{"compound": "La3Rh4P4", "space_group": "No. 71", "system": "(103)-oriented surface", "method": "DFT (r2SCAN)", "E_vac − E_F [eV]": 2.92}
{"compound": "cubic perovskite BaZrO3", "method": "DFT (r2SCAN)", "D_calc [g/cm3]": 6.18, "E_hull (compound itself excluded from the hull) [meV atom⁻¹]": -52, "cohesive energy [eV/atom]": 6.85, "measured": "density = 6.24 g/cm³ (cubic perovskite)"}
{"compound": "NbRhGe", "space_group": "No. 62", "system": "(012)-oriented surface", "method": "DFT (r2SCAN)", "E_surf [J/m^2]": 2.20}
{"compound": "Sr2ThO4", "space_group": "No. 55", "method": "DFT (r2SCAN)", "elongation of the crystal's equilibrium form": 1, "Wulff shape flatness": 1.04, "percentage of total facet area from the dominant form in the equilibrium morphology [%]": 33, "average surface energy of the equilibrium crystal shape [J/m^2]": 0.95, "nanoparticle formation energy (size 5 nm) [eV/atom]": -3.340, "Wadell sphericity of the Wulff polyhedron": 0.93}
{"compound": "ordered Hf0.5Zr0.5O2", "space_group": "No. 115", "method": "hybrid DFT (HSE06)", "calculated direct band gap [eV]": 6.04, "calculated E_gap with SO coupling [eV]": 5.96}
{"compound": "V2O3", "space_group": "C2/c", "system": "(11-1) surface", "method": "r2SCAN+U+rVV10", "E_surf [J/m^2]": 1.66}
{"compound": "Pt5CdSi", "space_group": "P4/mmm", "method": "DFT (r2SCAN)", "incompressibility [GPa]": 213}
{"compound": "Bi3Te4", "space_group": "No. 166", "method": "optB86b-vdW", "formation energy [eV/atom]": -0.16}